DFT results

[GGA-PBEsol] Hf₃RuCo₂ [P3̄m1]: density of states within about 0.4 eV of the Fermi level = 0.759 states/eV per atom, spin polarisation near the Fermi level = 5.62 %, largest spin moment on one atom = 0.926 μB
[rev-vdW-DF2] ScMn₂Ga₅ [I4/mmm], spins ferromagnetic: density of states within about 0.4 eV of the Fermi level = 0.445 states/eV per atom, spin polarisation near the Fermi level = -12.28 %, largest spin moment on one atom = 2.213 μB
[rev-vdW-DF2] TiTa₃SSe₇ [Pm]: density of states within about 0.4 eV of the Fermi level = 0.656 states/eV per atom
[HISS] W2MoSiC4 [P3m1], -3% biaxial strain in the (0001) plane: density of states within about 0.4 eV of the Fermi level = 0.343 states/eV per atom
[r²SCAN] Sc₄Ru₃Pd [P4/mmm]: density of states within about 0.4 eV of the Fermi level = 0.561 states/eV per atom
[r²SCAN] LaY3Ag4O4 [I4mm], -2% biaxial strain in the (100) plane: density of states within about 0.4 eV of the Fermi level = 0.190 states/eV per atom, energy relative to the unstrained cell = 8.324 meV/atom, mean in-plane stress, positive in tension = -3.467 GPa
[HSE] FeCo₃Pd [P1̄], P-1 order with 75% unlike pairs: density of states within about 0.4 eV of the Fermi level = 0.329 states/eV per atom, spin polarisation near the Fermi level = -39.69 %, largest spin moment on one atom = 3.269 μB
[r²SCAN] MnSn₆ [Cmcm]: density of states within about 0.4 eV of the Fermi level = 0.518 states/eV per atom, spin polarisation near the Fermi level = -6.24 %, largest spin moment on one atom = 3.631 μB